Calculated properties

## SiO<sub>2</sub>(101) (α-cristobalite, 4.9 single silanols/nm²), reaction O-BH2* + H2O → O-BH(OH)* + H2 (co-reactant's ligand exchange; following O-H* + BH3 → O-BH2* + H2; the grafted B is bonded to one O of the surface), 1.63 nm² cell
transition-state theory on HSE06-D3(BJ)//r2SCAN+rVV10 with a CCSD(T) cluster correction results
remark: r2SCAN+rVV10 missed its lab check on barriers
log10(r/s⁻¹) per free site from the gas at 1 Torr and 100 °C: -2.1
log10(r/s⁻¹) per free site from the gas at 1 Torr and 200 °C: -1.7
log10(r/s⁻¹) per free site from the gas at 1 Torr and 300 °C: -1.4
log10(r/s⁻¹) per free site from the gas at 1 Torr and 400 °C: -1.2
log10(k<sub>f</sub>/s⁻¹) at 100 °C starting from the adsorbed pre-reaction complex: 0.2
log10(k<sub>f</sub>/s⁻¹) at 200 °C starting from the adsorbed pre-reaction complex: 2.7

## (111) surface of germanium with one H atop every top-layer Ge atom, etch step (*Ge)3Ge(NH2) + HF(g) → (*Ge)2GeF(NH2) + *GeH (HF breaking the Ge-Ge back bond), 1.25 nm² cell
transition-state theory on RPBE//r2SCAN+rVV10 results
remark: r2SCAN+rVV10 missed its lab check on barriers; a higher saddle may lie on the way; a lower path may exist
log10(rate/s⁻¹) per free site, from the gas at 1 Torr and 25 °C: -30.7
log10(rate/s⁻¹) per free site, from the gas at 1 Torr and 250 °C: -16.3
log10(rate/s⁻¹) per free site, from the gas at 1 Torr and 600 °C: -8.6
log10 of the rate coefficient in s⁻¹ for crossing the activation barrier from the adsorbed state, 25 °C: -25.9
log10 of the rate coefficient in s⁻¹ for crossing the activation barrier from the adsorbed state, 250 °C: -9.3
log10 of the rate coefficient in s⁻¹ for crossing the activation barrier from the adsorbed state, 600 °C: -0.3

## β-Si3N4(0001) with 6.0 NH2 and 6.0 NH per nm², etch step (*N)SiF3 + Cl2(g) → *NCl + SiClF3(g) (Cl2 breaking the last Si-N back bond; once the site has reacted with 2 HF; the site also has a dative bond), 1.50 nm² cell
transition-state theory on RPBE//r2SCAN+rVV10 results
remark: r2SCAN+rVV10 missed its lab check on barriers; a higher saddle may lie on the way; a lower path may exist; other bonds change too; the reference surface relaxed to a lower form
log10(r/s⁻¹) for barrier crossing per vacant site from the gas at 1 Torr and 25 °C: -23.5
log10(r/s⁻¹) for barrier crossing per vacant site from the gas at 1 Torr and 250 °C: -12.5
log10(r/s⁻¹) for barrier crossing per vacant site from the gas at 1 Torr and 600 °C: -6.5

## H-passivated Si(111), reaction GeH3SiH3(g) + H* → GeH3* + SiH4(g) (exchange with a surface group; the molecule's Ge atom gives one of its own H atoms to the leaving group, and takes the surface's) at a surface Si atom, 1.15 nm² cell
transition-state theory on HSE06-D3(BJ)//r2SCAN+rVV10 with a ωB97M-V cluster correction results
remark: not checked against measurements
log10(r/s⁻¹) per free site from the gas at 1 Torr and 400 °C: -6.7
log10(r/s⁻¹) per free site from the gas at 1 Torr and 600 °C: -4.4
log10(r/s⁻¹) per free site from the gas at 1 Torr and 800 °C: -2.9
log10(r/s⁻¹) per free site from the gas at 1 Torr and 1000 °C: -1.9
log10(k<sub>f</sub>/s⁻¹) at 400 °C starting from the adsorbed pre-reaction complex: 1.7
log10(k<sub>f</sub>/s⁻¹) at 600 °C starting from the adsorbed pre-reaction complex: 4.3